First-principles data

Formula	Space group	Functional	Remark	Result
Cs2BeSiO4	F-43m	r2SCAN+rVV10	-	density 5.33 g/cm^3; formation energy with respect to competing phases 27 meV atom⁻¹; E_coh per atom 5.35 eV per atom
MnB2O4	I-4	r2SCAN+U	-	largest atomic magnetic moment 4.18 Bohr magnetons; saturation magnetisation μ_0M_s 0.00 T; energetic preference for ferromagnetism over the lowest-lying alternative ordering -14 meV per magnetic atom
Th2Rh3Ge5	Ibam	DFT (r2SCAN)	-	density 10.21 g/cm^3; formation energy with respect to competing phases -41 meV atom⁻¹; E_coh per atom 5.63 eV per atom; electronic density of states at the Fermi level N(E_F) 0.25 per eV per atom
BaClF	P213	r2SCAN0	-	magnetic moment per atom 0.00 μ_B/atom
La2NiTiO6	P21/c	r2SCAN+U	-	density 6.55 g/cm^3; formation energy with respect to competing phases -28 meV atom⁻¹
Li6BeMoO6F2	Fm-3m	hybrid DFT (HSE06)	-	calculated VBM–CBM gap 3.72 eV
PbFCl-type CaHBr	-	hybrid DFT (HSE06)	-	calculated VBM–CBM gap 5.19 eV
Tl2TeI2Cl4	I4/m	DFT (r2SCAN)	-	density 5.08 g/cm^3; formation energy with respect to competing phases 5 meV atom⁻¹; E_coh per atom 2.36 eV per atom
Ca2ScSbO6	R3	r2SCANh	-	calculated E_g^dir 5.77 eV; calculated band gap in the presence of spin-orbit coupling 5.77 eV; density 4.64 g/cm^3; formation energy with respect to competing phases 24 meV atom⁻¹
KDyS2	R-3m	hybrid DFT (HSE06)	4f levels left out	calculated VBM–CBM gap 3.14 eV
Pb2S4O6(SO4)	C2	DFT (PBE)	-	density 4.09 g/cm^3; formation energy with respect to competing phases 47 meV atom⁻¹; E_coh per atom 4.24 eV per atom
GaSi3P	Cc	DFT (r2SCAN)	-	average volume per atom 20.1 Å^3/atom
CdGaAlTe4	I-4	hybrid DFT (HSE06)	-	calculated VBM–CBM gap 1.61 eV
cubic perovskite TlMnCl3	Pm-3m	r2SCAN+U	-	bulk modulus 39 GPa; G 19 GPa; E 49 GPa
LaCeFe2O6	Pmc21	r2SCAN+U	-	density 6.65 g/cm^3; formation energy with respect to competing phases 32 meV atom⁻¹
K6BiH2I	Fm-3m	r2SCAN+rVV10	-	formation energy per atom -0.67 eV per atom